* TiRhCu (space group I4mm), (110) surface, 11.1 Å film: r²SCAN+SOC (remark: doubtful: it includes the strain energy of another functional's geometry) specific surface energy 1.96 J/m²
* Bi2Rh2Sr (space group P21/m), (010) slab, t_film = 4.7 Å: r²SCAN ⟨d_NN⟩ 2.689 Å, height difference between the highest and lowest nuclei in the film 3.302 Å, minimum atomic pair distance r_min 2.634 Å
* Hf2La2O5Se2 (space group I4/mmm), (101) slab, t_film = 4.0 Å: N12 (remark: doubtful: it includes the strain energy of another functional's geometry) specific surface energy 0.76 J/m²
* Bi2Ca6Pd (space group P-62m), (10-10) slab, t_film = 21.7 Å: PET-OMat-S (machine-learned potential) specific surface energy 0.43 J/m²
* Cu2Sr2Zn (space group C2/m), Li dopant on a Cu site, substitution level 1/14: AM05 DOS near E_F (about ±0.4 eV) 0.558 states/eV per atom
* PdSe3Sn (space group C2/m), neutral Pd monovacancy, cell size N_atoms = 30: r²SCAN+rVV10 average outward movement of the atoms coordinating the defect site -0.098 Å, displacement d_max of the most displaced host atom 0.150 Å
* Cu3Mo4O12Y (space group Im-3): r²SCAN theoretical density 6.641 g/cm3, ⟨d_NN⟩ 2.027 Å, lattice parameter a 7.535 Å, mean Mo–neighbor distance (6 nearest neighbors) 1.985 Å
* BiBr4Te2 (space group P-1), I dopant on a Te site (site 2 of 2), substitution level 1/8: HSE06+D3(BJ) calculated energy separation between the highest filled and lowest empty states 0.745 eV, M_tot per cell 1 μ_B, highest spin magnetic moment among all atomic sites 0.294 μ_B
* GaS2 (space group P-1), Al dopant on a Ga site, substitution level 1/12: HSE06+D3(BJ) calculated largest eigenvalue gap in the neighborhood of the Fermi level 2.205 eV, calculated energy separation between the highest filled and lowest empty states 2.205 eV
* ScTiCo8Au2 (space group P-4m2): SevenNet-0 (machine-learned potential) atomic volume 13.2 Å^3/atom
* AlAs2Hf5Zr (space group Amm2): HSE06 DOS near E_F (about ±0.4 eV) 0.256 states/eV per atom, enthalpy of mixing ΔH_mix from the P-62m end members Zr6AlAs2 and Hf6AlAs2 12.57 meV/atom
* Zn3S2Te (space group P63mc), (10-10) surface, 6.8 Å film: HSE06 calculated lowest direct band-gap energy E_dir 1.520 eV
* Ba3LaO4 (space group C2/m), (010) slab, t_film = 7.5 Å: vdW-DF-cx (remark: doubtful: it includes the strain energy of another functional's geometry) specific surface energy 1.18 J/m²
* AgPd12Sn3 (space group P4/mmm), neutral Pd monovacancy (site 5 of 5), relative to the pure elements, supercell of 32 atoms: HSE06 (remark: doubtful: it includes the strain energy of another functional's geometry) defect formation energy 1.23 eV
* Au9Ti (space group C2/m), (010) slab, t_film = 6.0 Å: r²SCAN ⟨d_NN⟩ 2.804 Å, height difference between the highest and lowest nuclei in the film 4.279 Å, minimum atomic pair distance r_min 2.709 Å
* Cu7Pt3 (space group P-1), neutral Cu monovacancy (site 1 of 4), cell size N_atoms = 30: r²SCAN average outward movement of the atoms coordinating the defect site -0.022 Å, displacement d_max of the most displaced host atom 0.064 Å
* Ag3Al5 (space group P4/mmm): PBEsol DOS near E_F (about ±0.2 eV) 0.359 states/eV per atom
* Cd2HgS4Zn (space group I-42m): MACE-MPA-0 (machine-learned potential) heat of formation -0.56 eV atom⁻¹
* GaIn2O6Sc (space group R3): PBEsol calculated bandgap 2.32 eV
* Co4CuNb (space group F-43m), Zn dopant on a Co site, substitution level 1/16: MACE-MPA-0 (machine-learned potential) substitutional energy 0.09 eV
* Ag3AuMg (space group Cmcm): PBEsol (remark: without LO-TO splitting) highest phonon wavenumber at q = 0 (without LO–TO splitting) 231 cm^-1
* TaPt9Ga2 (space group P4/mmm), Cd substituting for Ga, 1 in 8: r²SCAN substitutional energy 0.68 eV
* NaAgGa2Se4 (space group I-4): r²SCAN incompressibility 45 GPa
* Rb2NaRhCl6 (space group P-3m1), (11-20) surface, 10.4 Å film: PBEsol ionisation energy 5.68 eV